Computed values

With HSE06 ΔSCF on r2SCAN+rVV10 geometries, we obtain for an In atom (bonded to 3 C, and to O of the surface) of intact adsorbed InMe3 on Si(100)-(2×1), with one OH and one H on each dimer, and every OH on the same side of the row (coverage 0.85 per nm²) (remark: not checked against measurements) an indium 3d5/2 core-electron binding energy relative to that of In bonded to 3 C in an isolated In(CH₃)₃ molecule of -2.08 eV.